Computed values

crystal & symmetry & system & functional & remark & result \\
\hline
wurtzite GaN & #186 & defect pair of substitutional phosphorus on the nitrogen site and a vacant nitrogen site (PN–VN), net magnetization 1 μB (q = +2), 0 μB (q = +1) & DD-r2SCAN + one-dimensional multiphonon theory with HSE06 coupling & one charge is never the lowest (negative U); such values missed their lab check badly, and real capture can be far faster & hole-capture cross section of the +1 charge state at 300 K, direct multiphonon process 6.9e-17 cm² \\
bare amorphous Al2O3 & - & surface Al atom (bonded to 4 O; 2.4 Å below the adsorbate-free surface's top heavy atom) beside reacted InMe3 (split into C2H6In (on O) and CH3 (on Al)), coverage 0.90 per nm² & r2SCAN ΔSCF on r2SCAN+rVV10 geometries & its lab check passed, but had no case like this; one small patch, and a learned potential made the glass; its calibration, in a metal, may not carry over; other products may be lower & Al 2p3/2 binding energy (referenced to the vacuum level of the adsorbate-free surface, calibrated to one measured line) 80.33 eV \\
the reaction CH3CH2OH* → CH3CHOH* + H* on Ru(0001) precovered with 2.0 CH2CHCHCH2 per nm² & - & 1.02 nm² cell & harmonic transition-state theory on optB88-vdW//rev-vdW-DF2 & the same calculation in rev-vdW-DF2 missed its lab check on clean surfaces' barriers; any barrier to entering the layer is left out & common logarithm of the reaction probability per surface collision from the gas phase at 300 °C, layer blocking not included -4.2 \\
Rh & #225 & Cl randomly substituted for Rh, N_defects/N_sites = 2.9/100 & PBEsol & - & typical Cl–Cl nearest-neighbor distance 3.92 angstrom; typical nearest-neighbor distance from Cl to Rh 2.35 angstrom; typical Rh–Rh nearest-neighbor distance 2.65 angstrom \\
Si–Si scission by aqueous NH4⁺/HF2⁻ in SiH2F-SiH3 (Si cluster model) & - & 1 M pre-complexed etchant, +3 explicit H2O, associative route & LC-ωPBE-D3(BJ)/SMD//B3LYP-D4 & this method missed its lab check & free energy of activation ΔG_act (25 °C, max. rise from reactants or any prior minimum) 89.2 kJ mol⁻¹; base-10 logarithm of the per-bond Eyring rate in s⁻¹ at 25 °C and a pre-associated etchant concentration of 1 mol L⁻¹ -2.8 \\
zinc-blende SiGe & F-43m & Mn on Si's site, an ordered alloy, charge -1, spin 2, about Cs symmetry, nucleus: Si with 4 Ge at 2.36 to 2.41 Å, 3.99 Å from the atom with the most spin, mean of 2 alike & PBEsol on HSE06 geometries & may be spin-contaminated; the isotropic part lacks core polarization & ²⁹Si isotropic hyperfine coupling constant -6.83 MHz; ²⁹Si anisotropic hyperfine parameter b (with A∥ = a + 2b) -0.59 MHz \\
ferroelectric Pca2_1 ZrO2(001) film sandwiched between Ti-terminated TiN(111) electrodes under short-circuit conditions & - & 8 cation planes thick, rock-salt TiN strained to fit the film, abrupt single-domain model, polarization counted from cubic fluorite, with 1/2 O removed and 1/2 N added for each outermost cation at its top interface, polarized away from the top interface & RPBE on r2SCAN+rVV10 geometries & not checked against measurements; a band edge is near the Fermi level in r2SCAN+rVV10, so carriers may spill into the film; electrons in the film probably pin an interface's barrier; a band edge is near the Fermi level in r2SCAN+rVV10, so carriers may spill into the film in the reference capacitor; electrons in the film probably pin an interface's barrier in the reference capacitor & top-interface CBO shift from the stoichiometric-interface value 0.13 eV \\
Zr-site Re in amorphous ZrB2 & - & site-averaged & RPBE on r2SCAN geometries & not checked against measurements; a learned potential made the glass; the electronic state varies in some hops; sites were chosen for an easy hop of the host's atom & vacancy-mediated migration barrier into an adjacent Zr vacancy 2.36 eV; ΔE_a vs Zr self-diffusion, vacancy hop (barrier difference − binding) 0.92 eV \\
wurtzite-structure AlN containing 25 at.% beryllium and 25 at.% hafnium relative to total cations & - & fully relaxed, one Al24Be12Hf12N48 SQS, uniform switching through the layered hexagonal (P6_3/mmc) structure & HSE06 on r2SCAN+rVV10 geometries & - & computed bandgap (at the transition state) 1.63 eV \\
the aqueous conversion of [La(C2H7O7P2)(H2O)7]²⁺ (capped square antiprismatic, singlet, ligand bound by 2 phosphoryl O, protonated at alcohol O and phosphoryl O ×3) to [La(C2H7O7P2)(H2O)6]²⁺ (dodecahedral, singlet, ligand bound by 2 phosphoryl O, protonated at alcohol O and phosphoryl O ×3) & - & balanced by liquid water; ligand, in any protonation state: 1-hydroxyethane-1,1-diphosphonate & LC-ωPBE-D3(BJ)/SMD//B3LYP-D4 with no outer waters & not checked against measurements & ΔG° at 25 °C 1.0 kJ mol⁻¹ \\
the second intermediate in the aqueous cleavage of the Si-O bond of Si(OSiH3)2(OH)-OH (a cluster model of SiO2) by F⁻ with NH4⁺ & - & 3 further explicit waters, etchant at 1 mol/L, its parts already together, associative path; at this point: adduct & ωB97M-V/SMD//B3LYP-D4 & - & Si-O Wiberg bond order (bond to the leaving group) 0.73; charge of the central Si in Knizia's intrinsic atomic orbital scheme 1.92 e; leaving O atom charge (IAO) -0.91 e; WBI of the newly formed Si–F bond 0.49 \\
H at the Σ13 (510)[001] symmetric tilt grain boundary in bcc W & - & interstitial, 3.91 solute atoms per nm² & PBEsol + Landauer transport & the same calculation in r2SCAN missed its lab check on pure metals' clean boundaries; may not be converged & ΔRA relative to the clean boundary -0.066 fΩ m²; area-normalized resistance 0.688 fΩ m²; average probability of electron reflection 39.8 %; G/A (Landauer) 0.5777 ×10¹⁵ S/m² \\
N vacancy plus H close to the interface between Al2SiO5 and the (0001) face of GaN & - & in the GaN, 0.8 Å away from interface 2 with Al2SiO5, nitrogen face (000-1) & HSE06 & one site in one model; its depth differs with its charge & total spin magnetization in charge state -2 0.00 μ_B; shortest interatomic distance from the H atom to a bonded neighbour, Si, charge state -2 1.449 angstrom; Q(H) from IAO analysis, charge state -2 -0.20 e \\
gas-phase dissociative ionization e⁻ + MgCp(NEt2) → MgCp + NEt2⁺ (rearranged) + 2 e⁻ & - & - & ωB97M-V//ωB97X-D3(BJ) & not checked against measurements & thermochemical threshold E_th(0 K) 8.19 eV \\
clean Cu(111) & - & one impact of a neutral 50 eV Ar atom, projectile launched 75° from the normal, aimed to miss one top-layer copper atom by 1.68 Å and another by 0.98 Å, 0 K substrate, taken when the projectile feels the strongest force & PBEsol on r2SCAN geometries & not checked against measurements; one trajectory, not a mean & potential energy relative to the slab at rest and the projectile at infinity 3.93 eV \\
gaseous CoCl(tmeda) & - & name: chloro(tetramethylethylenediamine)cobalt & G0W0@ωB97X-D3(BJ)//ωB97X-D3(BJ) & not checked against measurements & vertical ionization energy from occupied level 1 (counted from the HOMO, degenerate levels as one) 5.5 eV; vertical ionization energy from occupied level 2 (counted from the HOMO, degenerate levels as one) 5.8 eV; vertical ionization energy from occupied level 3 (counted from the HOMO, degenerate levels as one) 6.0 eV; vertical ionization energy from occupied level 4 (counted from the HOMO, degenerate levels as one) 6.7 eV; vertical ionization energy from occupied level 5 (counted from the HOMO, degenerate levels as one) 7.2 eV; vertical ionization energy from occupied level 6 (counted from the HOMO, degenerate levels as one) 7.4 eV \\